Compound; Symmetry; Theory; CIE 1976 lightness; Color coordinate a*; Yellowness (b*); Chroma C*
La2InSi2; Pbam; r2SCAN; 79; -1; 5; 5
Ca2PdGa3; Cm; r2SCAN; 80; -1; 0.00; 1
Mg3Sn5; P4/mmm; r2SCAN; 93; 0.00; 1; 1
La3Au4Al4; Immm; r2SCAN; 75; 0.00; 1; 1
Ti2Zn2Al7; C2/m; r2SCAN; 80; 1; 2; 2
NdIr2Si2; P4/nmm; r2SCAN; 76; -3; 7; 7
MgPdIn4; Cmcm; r2SCAN; 90; -1; 0.00; 1
Hf2V3Ir; R-3m; r2SCAN; 84; 0.00; 6; 6
SrRhPtAl5; Imm2; r2SCAN; 77; 7; 4; 8
La3Co2Al3; C2/m; r2SCAN; 78; 3; -1; 3
Cu8Ge3; C2/m; r2SCAN; 86; 2; 9; 9
Ca4RhZn; C2/c; r2SCAN; 82; 0.00; 8; 8
Ba2PaZrO6; P4/mmm; r2SCAN; 40; -1; -3; 3
Ti3ZnN; Pm-3m; r2SCAN; 78; 0.00; -3; 3
Sc6FeAs2; P-62m; r2SCAN; 72; 0.00; 9; 9
BaCa2Si2; P21/m; r2SCAN; 74; -3; -2; 4